## monoclinic C3H16As2N2O8 (C2/c, no. 15)
r²SCAN+rVV10 shifted to the HSE06 gap results
onset of direct absorption at 1 per μm: 6.91 eV
calculated onset above band gap: 0.42 eV
onset of direct absorption at 10 per μm: 7.23 eV
direct absorption at 589 nm: 0.00 per μm
efficiency of an ideal solar cell 0.5 μm thick by direct absorption: 0.0 %

## trigonal Br6 Np1 Tl1 V1 (P-31c, no. 163)
r²SCAN+U+rVV10 shifted to the HSE06 gap results
onset of direct absorption at 1 per μm: 4.26 eV
calculated onset above band gap: 0.59 eV
onset of direct absorption at 10 per μm: 4.82 eV
direct absorption at 589 nm: 0.00 per μm
efficiency of an ideal solar cell 0.5 μm thick by direct absorption: 0.2 %

## YAuS2 (P63/mmc)
r²SCAN+rVV10 shifted to the HSE06 gap results
onset of direct absorption at 1 per μm: 3.48 eV
calculated onset above band gap: 0.89 eV
onset of direct absorption at 10 per μm: 3.55 eV
direct absorption at 589 nm: 0.00 per μm
efficiency of an ideal solar cell 0.5 μm thick by direct absorption: 1.0 %

## beta-indium iodate
r²SCAN+rVV10 shifted to the HSE06 gap results
onset of direct absorption at 1 per μm: 4.55 eV
calculated onset above band gap: 0.07 eV
onset of direct absorption at 10 per μm: 5.05 eV
direct absorption at 589 nm: 0.00 per μm
efficiency of an ideal solar cell 0.5 μm thick by direct absorption: 0.0 %

## Li5TaO5 (C2/c)
r²SCAN shifted to the HSE06 gap results
onset of direct absorption at 1 per μm: 5.73 eV
calculated onset above band gap: 0.23 eV
onset of direct absorption at 10 per μm: 6.69 eV
direct absorption at 589 nm: 0.00 per μm
efficiency of an ideal solar cell 0.5 μm thick by direct absorption: 0.0 %

## orthorhombic calcium oxide (Cmcm, no. 63)
r²SCAN shifted to the HSE06 gap results
onset of direct absorption at 1 per μm: 5.12 eV
calculated onset above band gap: 0.21 eV
onset of direct absorption at 10 per μm: 5.61 eV
direct absorption at 589 nm: 0.00 per μm
efficiency of an ideal solar cell 0.5 μm thick by direct absorption: 0.0 %

## monoclinic F5 Fe1 Na2 (C2/c, no. 15)
r²SCAN+U shifted to the HSE06 gap results
onset of direct absorption at 1 per μm: 5.77 eV
calculated onset above band gap: 0.80 eV
onset of direct absorption at 10 per μm: 5.82 eV
direct absorption at 589 nm: 0.00 per μm
efficiency of an ideal solar cell 0.5 μm thick by direct absorption: 0.0 %

## InF4 (C2/m)
r²SCAN+rVV10 shifted to the HSE06 gap results
onset of direct absorption at 1 per μm: 7.25 eV
calculated onset above band gap: 0.74 eV
onset of direct absorption at 10 per μm: 7.39 eV
direct absorption at 589 nm: 0.00 per μm
efficiency of an ideal solar cell 0.5 μm thick by direct absorption: 0.0 %

## orthorhombic Li2S2O6·2H2O (Pnma, no. 62)
r²SCAN+rVV10 shifted to the HSE06 gap results
onset of direct absorption at 1 per μm: 7.41 eV
calculated onset above band gap: 0.01 eV
onset of direct absorption at 10 per μm: 7.42 eV
direct absorption at 589 nm: 0.00 per μm
efficiency of an ideal solar cell 0.5 μm thick by direct absorption: 0.0 %

## Cs8Br3Cl4F (C2/m)
r²SCAN+rVV10 shifted to the HSE06 gap results
onset of direct absorption at 1 per μm: 5.91 eV
calculated onset above band gap: 0.14 eV
onset of direct absorption at 10 per μm: 6.43 eV
direct absorption at 589 nm: 0.00 per μm
efficiency of an ideal solar cell 0.5 μm thick by direct absorption: 0.0 %

## Ca2MgS3 (Immm)
r²SCAN shifted to the HSE06 gap results
onset of direct absorption at 1 per μm: 4.62 eV
calculated onset above band gap: 0.95 eV
onset of direct absorption at 10 per μm: 4.77 eV
direct absorption at 589 nm: 0.00 per μm
efficiency of an ideal solar cell 0.5 μm thick by direct absorption: 0.0 %

## monoclinic Dy2 Hf1 Li2 S6 (C2/m, no. 12)
r²SCAN shifted to the HSE06 gap results
remark: 4f levels left out
onset of direct absorption at 1 per μm: 3.39 eV
calculated onset above band gap: 0.72 eV
onset of direct absorption at 10 per μm: 3.68 eV
direct absorption at 589 nm: 0.00 per μm
efficiency of an ideal solar cell 0.5 μm thick by direct absorption: 1.5 %

## orthorhombic C2H8I3NSn (Pna21, no. 33)
r²SCAN+rVV10 shifted to the HSE06 gap results
onset of direct absorption at 1 per μm: 3.35 eV
calculated onset above band gap: 0.10 eV
onset of direct absorption at 10 per μm: 3.52 eV
direct absorption at 589 nm: 0.00 per μm
efficiency of an ideal solar cell 0.5 μm thick by direct absorption: 2.0 %

## tetragonal Cd1 Cl2 F2 Rb2 (I4/mmm, no. 139)
r²SCAN+rVV10 shifted to the HSE06 gap results
onset of direct absorption at 1 per μm: 5.70 eV
calculated onset above band gap: 0.29 eV
onset of direct absorption at 10 per μm: 6.57 eV
direct absorption at 589 nm: 0.00 per μm
efficiency of an ideal solar cell 0.5 μm thick by direct absorption: 0.0 %

## trigonal Cs2 F6 Te1 (P-3m1, no. 164)
r²SCAN shifted to the HSE06 gap results
onset of direct absorption at 1 per μm: 5.21 eV
calculated onset above band gap: 0.09 eV
onset of direct absorption at 10 per μm: 5.27 eV
direct absorption at 589 nm: 0.00 per μm
efficiency of an ideal solar cell 0.5 μm thick by direct absorption: 0.0 %

## monoclinic Cl6 K1 Na2 Tl3 (C2/m, no. 12)
r²SCAN+rVV10 shifted to the HSE06 gap results
onset of direct absorption at 1 per μm: 4.58 eV
calculated onset above band gap: 0.44 eV
onset of direct absorption at 10 per μm: 4.92 eV
direct absorption at 589 nm: 0.00 per μm
efficiency of an ideal solar cell 0.5 μm thick by direct absorption: 0.0 %